Calculations on NOCl (P21/c, no. 14) with rVV10 yield a lowest zone-center optical phonon frequency (negative if imaginary) of 35.12 cm^-1.
With N12, we obtain for Cd5S4Se (Imm2, no. 44) a calculated smallest valence-to-conduction band gap at the same k-point of 1.023 eV.
With r²SCAN, we obtain for PbSiO3 (Pm-3m, no. 221) a lowest zone-center optical phonon frequency (negative if imaginary) of 121.7 cm^-1.
Calculations on BaCdOPo (P63mc, no. 186) (+2.25% biaxial strain in the (10-10) plane) with PET-MAD-S 1.6 (machine-learned potential) yield a mean atomic volume of 29.8 Å³ per atom.
Calculations on NbRh2 (P63/mmc, no. 194) with N12 yield a formation enthalpy of -0.43 eV/atom.
Calculations on TiMo2CN2 (P3m1, no. 156) with PBEsol+DMFT yield a long-time d-shell moment in the paramagnet (maximum over sites) of 0.154 μ_B, a largest instantaneous d-shell magnetic moment of 1.689 μ_B and an effective mass enhancement of 1.155.
With SevenNet-0 (machine-learned potential), we obtain for FeCo2Pt6Ni3 (C2/m, no. 12) a formation enthalpy of -0.10 eV/atom.
Calculations on TaCo2Cu (Immm, no. 71) with PET-OMat-S (machine-learned potential) yield a highest zone-center phonon frequency of the computed cell of 259.4 cm^-1.
With r²SCAN+D3(BJ), we obtain for CsKLi2Te2 (P4mm, no. 99) a static dielectric constant ε0 of 8.2.
With PBEsol, we obtain for KRbAuBr3I (Pm, no. 6) a B0 of 12 GPa.
Calculations on WTi3Si3Ge (Pm) with PET-OMat-S (machine-learned potential) yield a mean atomic volume of 15.2 Å³ per atom.
With GW (G0W0 from PBEsol), we obtain for NbIrSn (F-43m) a calculated VBM–CBM gap of 0.96 eV.
Calculations on Ti2Ru3Ga (P4/mmm, no. 123) with LDA yield a formation enthalpy of -0.69 eV/atom.
Calculations on RuRh3 (Pm-3m, no. 221) with rSCAN (remark: doubtful: it includes the strain energy of another functional's geometry) yield an enthalpy of mixing ΔH_mix with respect to pure Fm-3m rhodium and Fm-3m ruthenium of 9.402 meV per atom.
With mTASK, we obtain for BaCu2SiS4 (I-42m) (remark: doubtful) a direction-averaged hole mass mh (harmonic mean) of 0.916 m₀.
Calculations on Ta2SiGe3 (Cm, no. 8) with PBEsol yield a mean atomic volume of 15.5 Å³ per atom.
With r²SCAN, we obtain for BeHg2Zn2S5 (R3m, no. 160) a direction-averaged hole mass mh (harmonic mean) of 0.424 m₀.
With r²SCAN, we obtain for Mg3ZrTi2Pd6 (Immm) a formation enthalpy of -0.64 eV/atom.
With PET-OMat-S (machine-learned potential), we obtain for Al3P2As (C222, no. 21) a lowest zone-center optical phonon frequency (negative if imaginary) of 102.2 cm^-1, a mean κ_lat (T = 300 K) of 37.10 W m⁻¹ K⁻¹ and an average κL at 300 K (isotopically pure) of 37.10 W m⁻¹ K⁻¹.
With r²SCAN+rVV10, we obtain for 2H-MoTe2 (P63/mmc, no. 194) (+2% biaxial strain in the (0001) plane, other dimensions held) a mean nearest-neighbour distance of 2.740 Å, a shortest center-to-vertex distance in the Mo coordination polyhedron of 2.740 Å and a maximum distance from Mo to its first-shell neighbors of 2.740 Å.
Calculations on TaRu5 (Cmmm, no. 65) with PBEsol+DMFT yield a long-time d-shell moment in the paramagnet (maximum over sites) of 0.142 μ_B, a largest instantaneous d-shell magnetic moment of 1.579 μ_B and an effective mass enhancement of 1.197.
With HSE06, we obtain for RuZn2 (P4/mmm) (remark: doubtful) a DOS near EF (about ±0.2 eV) of 0.306 states/eV per atom and an average electron speed at the Fermi level of 5.493 10⁵ m/s.
With r²SCAN+D3(BJ), we obtain for Ba2CaV2O8 (R-3m) a formation enthalpy of -3.10 eV/atom.
With rVV10, we obtain for Ca4Cl3FAt4 (I-42m) a formation enthalpy of -2.22 eV/atom.
Calculations on VRh3 (Pm-3m) (-1.5% uniaxial strain along [111]) with PBEsol yield a lowest zone-center optical phonon frequency (negative if imaginary) of 129.1 cm^-1.
With PBEsol, we obtain for InGa3AlAs5 (R3m) (remark: doubtful: the gap is so narrow that the bands may be crossed or inverted) a calculated smallest valence-to-conduction band gap at the same k-point of 0.043 eV.
Calculations on Rb6Au4BrCl (I4/mmm, no. 139) with r²SCAN+D4 yield a relative permittivity εr (electronic contribution, averaged over directions) of 4.276 and a mean long-wavelength refractive index of 2.068.
Calculations on LiScNiSi (F-43m, no. 216) with r²SCAN yield a calculated VBM–CBM gap of 0.81 eV.
With rev-vdW-DF2, we obtain for Y6In3PN2 (C2/m, no. 12) (on the lattice of Sc6In3PN2) a calculated VBM–CBM gap of 0.00 eV.
In experiments on ZnV2O6 (C2) at ambient pressure, the density is 4350 kg/m³. With r²SCAN, we obtain for ZnV2O6 (Amm2, no. 38) (at 8 GPa) a lattice constant a of 5.049 Å, a b of 5.347 Å, a cell parameter along the c axis of 8.925 Å, a density of 3.628 g/cm^3, a mean nearest-neighbour distance of 1.728 Å and a shortest center-to-vertex distance in the V coordination polyhedron of 1.573 Å.
With PET-OMAD-S (machine-learned potential), we obtain for AlWN3 (Ama2, no. 40) a formation enthalpy of -0.56 eV/atom.
Calculations on CdZnIn4O8 (R3m, no. 160) (+1.6% biaxial strain in the (0001) plane) with HSE06 (remark: without LO-TO splitting) yield an ω_max(Γ) of 627 cm^-1.